Computed values

Within DFT (r2SCAN), tetragonal Ti4GeBi2 in I4/mcm is found to have a logarithmic volume derivative of the magnetic moment of 3.92 and a B of 84.3 GPa.

Within hybrid DFT (HSE06), cubic Bi13O20 in I23 is found to have a calculated band gap of 1.53 eV.

tetragonal CeRuAsH in P4/nmm was studied in DFT (r2SCAN), where its heat of formation equals -0.89 eV atom⁻¹.

CaAu3InAl in C2/c was studied in DFT (r2SCAN), where its 3p orbital population per Al atom (occupied states) equals 2.3 and its band center ε_3p − EF of occupied Al states equals -4.04 eV.

Within DFT (r2SCAN), Cu2FeGeS4 in Pmn21 is found to have a band gap pressure coefficient of -4.4 meV/GPa, a calculated volumetric deformation potential of the energy gap of 0.36 eV, a calculated volume deformation potential of the minimum direct band gap of 0.36 eV, a logarithmic volume derivative of the magnetic moment of 0.20 and a B of 81.0 GPa.

Within DFT (r2SCAN), monoclinic SrPdGe in P21/c is found to have a g(EF) of 0.25 per eV per atom.

cubic Fe12NiGe3 in Pm-3m was studied in DFT (r2SCAN), where its absorptive part of the interband relative permittivity at 3 eV equals 12 and its absorptive part of the interband relative permittivity at 5 eV equals 6.8.

rhombohedral Tl3NbSe3S in R3m was studied in r2SCAN+rVV10 shifted to the HSE06 gap, where its calculated onset energy in excess of the band gap Eg equals 0.03 eV, its E_onset (direct absorption, α = 10/μm) equals 2.95 eV, its direct contribution to the absorption coefficient at 589 nm equals 0.00 per μm and its ideal solar cell efficiency for a 0.5 μm thick absorber with direct absorption only equals 11.6 %.

Within DFT (r2SCAN), tetragonal Zr3Rh in P4/mmm is found to have an absorptive part of the interband relative permittivity at 0.5 eV of 94, an absorptive part of the interband relative permittivity at 0.75 eV of 59, an absorptive part of the interband relative permittivity at 1 eV of 41, an absorptive part of the interband relative permittivity at 1.25 eV of 35, an absorptive part of the interband relative permittivity at 1.5 eV of 33 and an absorptive part of the interband relative permittivity at 2 eV of 25.

Within r2SCAN+rVV10, Na2YInBr6 in R3 is found to have a ⟨V_Bader⟩(Na) of 9.6 Å^3, a ⟨V_Bader⟩(Y) of 14.9 Å^3, a ⟨V_Bader⟩(In) of 31.8 Å^3 and a ⟨V_Bader⟩(Br) of 41.9 Å^3.

Ba3Nb2MoO9 in P-3m1 was studied in r2SCAN+U, where its logarithmic volume derivative of the magnetic moment equals 0.76 and its B equals 171 GPa.

Ba2Ag3AuSn4 in P-4m2 was studied in DFT (r2SCAN), where its volume equals 26.7 Å3/atom.

rhombohedral CdIrF6 in R-3 was studied in DFT (r2SCAN), where its effective density of states in the valence band at room temperature equals 1.5e+21 per cm³, its energy offset ΔE to the next same-spin valence band equals 0.00 eV and its energy separation between the spin-up and spin-down valence-band maxima equals 0.29 eV.

Within DFT (r2SCAN), Ba2PdCrO6 in P-3m1 (remark: elastically unstable) is found to have an elastic tensor component C11 of 153 GPa, an elastic tensor component C12 of 58.9 GPa, an elastic tensor component C13 of 38.3 GPa, an elastic tensor component C33 of 237 GPa, an elastic tensor component C44 of -3.5 GPa and an elastic tensor component C14 of 0.7 GPa.

Within DFT (r2SCAN), LaCeGe4 in I-4m2 is found to have a Fermi-level DOS projected onto La 5d orbitals (per eV per La atom) of 0.39, a Fermi-level DOS projected onto La 4f orbitals (per eV per La atom) of 0.11, a Fermi-level DOS projected onto Ce 5d orbitals (per eV per Ce atom) of 0.42, a Fermi-level DOS projected onto Ce 4f orbitals (per eV per Ce atom) of 0.65, a Fermi-level DOS projected onto Ge 4s orbitals (per eV per Ge atom) of 0.053 and a Fermi-level DOS projected onto Ge 4p orbitals (per eV per Ge atom) of 0.20.

monoclinic CaYSc2S4 in P2/m was studied in DFT (r2SCAN), where its visible light transmittance of a 10 nm film equals 82 %, its width of the photon-energy range with hyperbolic dispersion equals 0.00 eV and its mean interband ε″ (800–2500 nm) equals 11.

trigonal K3ZnMn2F9 in P-3m1 was studied in r2SCAN+U, where its hole effective mass in the ab plane equals 16 mₑ.

Within DFT (r2SCAN), tetragonal CaIn2Ga in I4/mmm is found to have a calculated band gap of 0.00 eV.

Within DFT (r2SCAN), orthorhombic Zr3AlS in Cmcm (remark: metallic, and in good metals electrons carry most of the heat) is found to have a B/G of 2.20, a longitudinal sound velocity vL of 6.00 km/s, a transverse sound velocity of 3.19 km/s, a Debye velocity of 3.57 km/s, a TD of 390 K and a minimum lattice thermal conductivity κ_min of 0.93 W/(m·K).

Within r2SCAN+rVV10, rhombohedral BiAs3 in R-3m is found to have an optical dielectric constant (real part, 633 nm) of 6.7 and an imaginary permittivity ε″ at 633 nm of 22.

tetragonal VCu4Zn5 in P4/mmm was studied in DFT (r2SCAN), where its magnetic moment per atom equals 0.00 μ_B/atom.

monoclinic VOF2 (vanadyl difluoride) in Cc was studied in r2SCAN+U, where its 3d orbital population per V atom (occupied states) equals 2.9, its vanadium 3d band centre (filled states only, valence band top at zero) equals -3.45 eV, its 2p orbital population per O atom (occupied states) equals 4.6, its oxygen 2p band centre (filled states only, valence band top at zero) equals -3.47 eV, its 2p orbital population per F atom (occupied states) equals 5.6 and its fluorine 2p band centre (filled states only, valence band top at zero) equals -4.65 eV.

orthorhombic Ga2Te3 (digallium tritelluride) in Imm2 was studied in r2SCAN + SOC, where its magnitude of the valence-band spin splitting equals 4 meV, its α (VB spin splitting) equals 0.23 eV Å and its spin-splitting energy ΔE (CB) equals 38 meV.

monoclinic Rb2Na2IrO4 in P21/c was studied in DFT (r2SCAN), where its elastic tensor component C46 equals -0.1 GPa.